Calculated properties

PdRuF7 [P-1] / r²SCAN+rVV10 / density: 4.91 g/cm³ / energy above competing phases: 35 meV/atom / cohesive energy: 3.67 eV/atom